Simulation summary

Task: estimate the DFT-r2SCAN result for the P interstitial in Ti3Nb2B6 (Cmmm, no. 65) (remark: with one B atom pushed out of its site, with the framework broken).
Answer: binding energy of a single interstitial P atom -3.00 eV

Q: What does G0W0@r2SCAN give for Sr4ZnO5 (I4, no. 79)?
A: The calculated direct–fundamental quasiparticle gap difference (G₀W₀, electron–hole interaction neglected) is 0.05 eV.

In experiments on ZrO2 (phase not stated), the band gap is 5.8 eV (gate oxide).
Task: estimate the evGW0 result for anatase-type ZrO2 (I41/amd, no. 141).
Answer: calculated VBM–CBM gap 6.43 eV

Task: estimate the DFT-r2SCAN result for huntite-type YGa3(BO3)4 (R32).
Answer: magnetization M 0.00 Bohr magnetons per atom

Task: estimate the DFT-r2SCAN result for MgCd (Pmma).
Answer: magnetization M 0.00 Bohr magnetons per atom

Task: estimate the DFT-r2SCAN result for GdMoO4Cl (C2/m, no. 12) (remark: the magnetic order is undecided).
Answer: magnetization M 0.00 Bohr magnetons per atom

Task: estimate the r2SCAN+rVV10 result for a (201) slab of Zr3Ge (P42/n, no. 86).
Answer: work function Φ 3.55 eV

Task: estimate the r2SCAN+U result for Ho8Cr7O28(PO4) (I222).
Answer: V/N 12.8 Å3/atom

Q: What does r2SCANh give for Sc3AgN (I4/mcm)?
A: The theoretical density is 4.98 g/cm³ and the formation energy with respect to competing phases is -28 meV atom⁻¹.

In the lab, MgMn2O4 (phase not stated) shows a saturation moment per atom of 0.029 μB (4.2 K, approximate).
Q: What does DFT-r2SCAN give for MgMn2O4 (I41/amd, no. 141)?
A: The maximum local magnetic moment is 3.24 μ_B, the volume magnetization μ0M is 0.00 T and the FM stabilisation energy against the most favourable competing order is -70 meV per magnetic atom.

Task: estimate the DFT-r2SCAN result for the (114) surface of Be2PbGeP4 (I-4).
Answer: surface formation energy 0.80 J m⁻²

Task: estimate the DFT-r2SCAN result for zincblende GaBi.
Answer: bulk modulus B 43 GPa

Task: estimate the DFT-r2SCAN result for Na2CuO2 (Immm, no. 71).
Answer: calculated VBM–CBM gap 1.27 eV

Task: estimate the DFT-r2SCAN result for LaPdSn (P63/mmc, no. 194).
Answer: magnetization M 0.17 Bohr magnetons per atom

Q: What does DFT-r2SCAN give for Ni5(PO4)4 (P-1)?
A: The bulk modulus B is 86 GPa.

Q: What does RPBE give for Ca6ZrS8 (Fm-3m) (compare: mixture)?
A: The RPBE band gap is 2.24 eV.

Q: What does DFT-HSE06 give for Gd15Cu16ScO48 (R3)?
A: The theoretical density is 8.03 g/cm³ and the formation energy with respect to competing phases is 134 meV atom⁻¹.

Task: estimate the r2SCAN+rVV10 result for a neutral Zn vacancy in Zn3SeS2 (P3m1, no. 156) (Zn-rich limit).
Answer: ΔEf 3.60 eV

Q: What does DFT-r2SCAN give for a (100) slab of Ni4Ta2O9 (Pbcn, no. 60)?
A: The surface formation energy is 1.17 J m⁻².

Q: What does DFT-r2SCAN give for Ba2InSbO6 (Fm-3m)?
A: The E_f is -2.41 eV atom⁻¹.

Q: What does DFT-r2SCAN give for Ir7Pt (Fm-3m, no. 225)?
A: The rigidity modulus is 213 GPa and the E is 535 GPa.

Task: estimate the DFT-r2SCAN result for W2O3(PO4)2 (P21/m, no. 11).
Answer: E_f -2.31 eV atom⁻¹

Q: What does r2SCAN+U give for a neutral Ni vacancy in monoclinic NiWO4?
A: The change in total supercell magnetisation on introducing a vacancy is 0.00 μ_B.

Q: What does DFT-r2SCAN give for Fe3Zn4 (P63/m, no. 176)?
A: The bulk modulus B is 127 GPa.